Computed values

PbTiCl3I3 (P3), sheet, 2 layers | PBE+D3(BJ) | cleavage energy: 0.2 J/m2